Calculated properties

crystal & case & method & remark & ¹⁷O isotropic hfcc [MHz] & ¹⁷O HFC tensor principal value of least magnitude [MHz] & principal value of A(¹⁷O) with the second-largest magnitude [MHz] & principal value of A(¹⁷O) with the largest magnitude [MHz] \\
\hline
low-density non-crystalline InGaZnO$_4$ (mass density 4.75 g/cm³) & O atom (neighbours Ga at 1.84 Å (which has 4 O), Ga at 1.86 Å (3 O), Zn at 1.91 Å (4 O); 2.99 Å from the defect) at an O vacancy with one H 3.6 Å away (charge 0; as H on metal; the missing O was bonded to 1 In, 2 Ga and 1 Zn; the metals nearest to the vacant site are Ga at 1.8 Å, Zn at 2.7 Å, Ga at 3.0 Å, Ga at 3.4 Å and Ga at 3.7 Å) & LAK on r²SCAN geometries & not checked against measurements; a learned potential made the glass; this form is never the stable one in HSE06 & -95.0 & -82.0 & -83.0 & -121 \\
non-crystalline Ga-Zn oxide of metal composition Ga:Zn = 2:1 & O atom (neighbours Ga at 1.90 Å (which has 3 O), Ga at 1.93 Å (5 O), Zn at 2.12 Å (4 O), Ga at 2.14 Å (5 O); 3.04 Å from the defect) at an O vacancy holding one H (charge 0; as H on metal; the missing O was bonded to 2 Ga and 2 Zn; nearest metals Ga at 1.8 Å, Ga at 2.0 Å, Zn at 2.1 Å, Zn at 2.7 Å and Zn at 2.8 Å) & HSE06 on r²SCAN geometries & not checked against measurements; a learned potential made the glass; this form is never the stable one in HSE06 & -85.0 & -72.0 & -72.0 & -112 \\
non-crystalline In-Ga oxide of metal composition In:Ga = 1:2 & O atom (neighbours Ga at 2.01 Å (which has 5 O), Ga at 2.07 Å (4 O), Ga at 2.11 Å (3 O), In at 2.17 Å (6 O); 2.64 Å from the defect) at an O vacancy holding one H (charge 0; as H on metal; the missing O was bonded to 3 Ga; nearest metals Ga at 1.6 Å, Ga at 1.9 Å, Ga at 2.3 Å, In at 3.3 Å and In at 3.7 Å) & LAK on r²SCAN geometries & not checked against measurements; a learned potential made the glass; it may ionize in a larger cell; this form is never the stable one in HSE06 & -141 & -123 & -124 & -176 \\
non-crystalline In-Ga oxide of metal composition In:Ga = 3:1 & O atom (neighbours Ga at 1.82 Å (which has 3 O), In at 2.19 Å (6 O), In at 2.24 Å (6 O), In at 2.56 Å (6 O); 2.87 Å from the defect) at an O vacancy (charge +1; the missing O was bonded to 2 In and 1 Ga; nearest metals Ga at 1.7 Å, In at 2.3 Å, In at 2.4 Å, In at 3.1 Å and Ga at 3.5 Å) & r2SCAN meta-GGA & not checked against measurements; a learned potential made the glass; this form is never the stable one in HSE06 & -33.5 & -20.5 & -20.7 & -59.2 \\
amorphous mixed oxide of indium, gallium and zinc in the atomic proportions 2:3:1 & O atom (neighbours Zn at 1.87 Å (which has 3 O), In at 2.15 Å (5 O), In at 2.20 Å (6 O); 2.97 Å from the defect) at an O vacancy with one H 3.0 Å away (charge 0; as H on metal; the missing O was bonded to 2 Ga and 1 Zn; the metals nearest to the vacant site are Zn at 2.1 Å, In at 2.1 Å, In at 2.5 Å, Ga at 3.2 Å and Ga at 3.6 Å) & r2SCAN meta-GGA & not checked against measurements; a learned potential made the glass; this form is never the stable one in HSE06 & -88.0 & -70.0 & -71.0 & -124 \\
non-crystalline Ga-Zn oxide of metal composition Ga:Zn = 1:5 & O atom (neighbours Zn at 1.95 Å (which has 4 O), Zn at 1.96 Å (3 O), Zn at 2.00 Å (3 O), Zn at 2.02 Å (4 O); 2.86 Å from the defect) at an O vacancy holding one H (charge 0; as H on metal; the missing O was bonded to 5 Zn; nearest metals Zn at 2.0 Å, Zn at 2.2 Å, Zn at 2.2 Å, Zn at 2.4 Å and Zn at 2.5 Å) & LAK on r²SCAN geometries & not checked against measurements; a learned potential made the glass; it may ionize in a larger cell; this form is never the stable one in HSE06 & -82.0 & -76.0 & -77.0 & -93.0 \\
non-crystalline Ga-Zn oxide of metal composition Ga:Zn = 5:1 & O atom (neighbours Ga at 1.88 Å (which has 3 O), Ga at 1.91 Å (4 O), Ga at 2.04 Å (4 O); 2.8 Å from the defect) at an O vacancy holding one H (charge 0; as H on metal; the missing O was bonded to 2 Ga and 1 Zn; nearest metals Ga at 1.8 Å, Zn at 2.0 Å, Ga at 2.2 Å, Ga at 2.6 Å and Ga at 2.8 Å) & r2SCAN meta-GGA & not checked against measurements; a learned potential made the glass; it may ionize in a larger cell; this form is never the stable one in HSE06 & -131 & -117 & -117 & -158 \\
amorphous mixed oxide of indium, gallium and zinc in the atomic proportions 1:1:4 & O atom (neighbours Zn at 1.91 Å (which has 4 O), Zn at 1.93 Å (3 O), Zn at 2.16 Å (4 O), In at 2.22 Å (6 O); 2.67 Å from the defect) at an O vacancy with one H 2.3 Å away (charge 0; as H on metal; the missing O was bonded to 1 In and 3 Zn; the metals nearest to the vacant site are Zn at 1.7 Å, Zn at 1.8 Å, Zn at 1.8 Å, In at 2.3 Å and Ga at 3.6 Å) & LAK on r²SCAN geometries & not checked against measurements; a learned potential made the glass; it may ionize in a larger cell; this form is never the stable one in HSE06 & -15.6 & -7.4 & -7.7 & -31.6 \\